Relaxed structures from a DFT study of the reaction RhF6* → RhF5* + F* on Si-terminated MnP-type RhSi(011) (axes b < a < c) precovered with 7.6 I per nm²

They can include metastable forms and reference structures, such as a clean host or a free molecule. Learned potentials proposed many of the starting structures, and made any amorphous part.

A slab (I12Rh48Si48), relaxed in rev-vdW-DF2 with the first 48 atoms held:
108
Lattice="13.2151 0 0 -5.5688 11.9845 0 0 0 25" pbc="T T F"
Si 12.645 1.027 6
Si 5.431 1.414 6
Si 7.949 4.023 6
Si 0.735 4.41 6
Si 3.253 7.019 6
Si 9.255 7.406 6
Si -1.443 10.016 6
Si 4.559 10.403 6
Rh 10.353 0.718 6.726
Rh 1.421 2.201 6.726
Rh 5.657 3.714 6.726
Rh 9.94 5.197 6.726
Rh 0.961 6.71 6.726
Rh 5.244 8.194 6.726
Rh -3.735 9.707 6.726
Rh 0.548 11.19 6.726
Rh 3.475 0.243 6.992
Rh 7.711 1.756 6.992
Rh -1.221 3.239 6.992
Rh 3.015 4.752 6.992
Rh 7.298 6.235 6.992
Rh -1.681 7.748 6.992
Rh 2.602 9.231 6.992
Rh 6.838 10.744 6.992
Si 3.701 2.543 7.718
Si 9.702 2.93 7.718
Si -0.995 5.539 7.718
Si 5.006 5.926 7.718
Si 7.524 8.535 7.718
Si 0.31 8.922 7.718
Si 2.828 11.531 7.718
Si -4.386 11.918 7.718
Si 0.161 2.173 8.795
Si 6.162 2.559 8.795
Si 8.68 5.169 8.795
Si 1.466 5.556 8.795
Si 3.984 8.165 8.795
Si -3.23 8.552 8.795
Si -0.712 11.161 8.795
Si 5.289 11.548 8.795
Rh 6.848 0.35 9.521
Rh 11.084 1.863 9.521
Rh 2.152 3.346 9.521
Rh 6.388 4.859 9.521
Rh -2.544 6.343 9.521
Rh 1.692 7.856 9.521
Rh 5.975 9.339 9.521
Rh -3.004 10.852 9.521
Rh 4.233 1.404 9.811
Rh 8.453 2.924 9.778
Rh -0.477 4.378 9.778
Rh 3.747 5.91 9.758
Rh 8.044 7.398 9.763
Rh -0.944 8.937 9.808
Rh 3.379 10.412 9.752
Rh 7.582 11.927 9.831
Si 9.126 0.722 10.496
Si 1.959 1.074 10.547
Si 4.385 3.719 10.501
Si 10.472 4.053 10.5
Si -0.282 6.702 10.469
Si 5.75 7.086 10.498
Si 8.221 9.703 10.544
Si 1.109 10.069 10.458
Si 6.978 3.745 11.537
Si 5.632 0.362 11.597
Si 11.64 0.809 11.637
Si 0.976 3.405 11.642
Si 9.473 6.472 11.583
Si 2.3 6.737 11.591
Si 4.767 9.358 11.648
Si -2.479 9.801 11.642
Rh 7.192 6.131 12.244
Rh 2.442 9.07 12.18
Rh 7.627 1.545 12.272
Rh -1.723 7.588 12.311
Rh 3.333 0.1 12.385
Rh -1.363 3.105 12.415
Rh 2.97 4.554 12.372
Rh 0.289 5.598 12.438
Rh 6.741 10.568 12.372
Rh 0.702 1.143 12.542
Rh 5.015 2.594 12.503
Rh 9.198 4.136 12.494
Rh 4.546 7.099 12.51
Rh 8.803 8.645 12.537
Rh -0.16 10.098 12.477
Rh 4.074 11.573 12.499
Si 5.289 4.888 13.118
Si -2.012 5.318 13.109
Si 0.612 7.884 13.062
Si 9.81 1.959 13.342
Si 2.773 2.301 13.397
Si 6.522 8.236 13.362
Si -4.27 10.922 13.421
Si 1.905 11.069 13.42
I 6.305 1.665 14.656
I 7.708 4.965 14.659
I -1.401 10.796 14.703
I 5.473 11.107 14.691
I -0.205 2.518 14.765
I 3.373 5.901 14.83
I -2.41 7.08 15.031
I 6.357 7.959 15.941
I 2.04 10.353 15.927
I 9.658 2.162 15.965
I 3.053 2.342 15.994
I -4.499 10.911 16.021
